zinc-blende SiGe (space group F-43m) by PBE0@PBE → calculated band gap 1.67 eV; vs measured: Si0.5Ge0.5 (alloy, amorphous): optical gap = 1.45 eV (film, hydrogenated a-Si,Ge:H, about 50 at.% Ge, glow discharge, Tauc plot)
cubic SrF2 (space group Fm-3m), +2% biaxial strain in the (110) plane, other dimensions held by PET-OMat-S (machine-learned potential) (remark: without LO-TO splitting) → top optical phonon 258 cm-1; vs measured: unstrained SrF2 (fluorite, Fm-3m): highest zone-centre phonon = 383 cm⁻¹ (300 K)
In4Ga4SSe7 (space group P3m1), +1.5% biaxial strain in the (0001) plane by r²SCAN+D3(BJ) → volume 27.1 Å³/atom
Zn4SeSTe2 (space group P2/m) by MACE-MPA-0 (machine-learned potential) → bulk modulus 61 GPa
titania (space group P6_422), -3% biaxial strain in the (0001) plane by hybrid DFT (HSE06) → calculated smallest direct gap 5.196 eV; vs measured: unstrained TiO2 (anatase, I41/amd): smallest direct gap = 3.5 eV
ZrTiN2 (space group P-6m2), -0.75% biaxial strain in the (0001) plane by PET-OMAD-S (machine-learned potential) → energy relative to the unstrained cell 2.072 meV/atom, mean in-plane stress, positive in tension -4.240 GPa
Cs2MnS2 (space group Ibam), -0.75% uniaxial strain along [001] by WC → net moment 1.00 μB/atom
VGeSn (space group Fdd2) by DFT-PBEsol → net moment 0.24 μB/atom
potassium iodide (space group Pm-3m) by GW (G0W0 from LDA) → calculated smallest direct gap 5.464 eV; vs measured: KI (Fm-3m): band gap = 6.34 eV
MgMnS2 (space group C2/m) by PET-OMat-S (machine-learned potential) → energy of formation -0.95 eV/atom
VMo4Si10 (space group I4/mmm), -1.6% uniaxial strain along [001] by DFT-PBEsol → calculated band gap 0.00 eV
Hg2STe (space group R3m) by DFT (LDA) → lattice constant a 4.328 Å, lattice constant c 21.31 Å, density 8.081 g/cm³, mean distance to the nearest neighbour 2.585 Å, shortest distance from Hg to its first shell of neighbours 2.502 Å, longest distance from Hg to its first shell of neighbours 2.776 Å
Li3CaMnAs3 (space group R-3) by hybrid DFT (HSE06) → calculated smallest direct gap 0.505 eV, largest spin moment on one atom 3.502 μB
NaMgAs (space group P4/nmm), +1.5% uniaxial strain along [001] by GLLB-SC → calculated band gap 2.53 eV
Ge3Si11 (space group R3m) by GFN1-xTB (tight binding) → volume 22.4 Å³/atom
SnSiO4 (space group P321), on the lattice of GeSiO4 by DFT (r2SCAN) → mean electron mass 0.44 m_e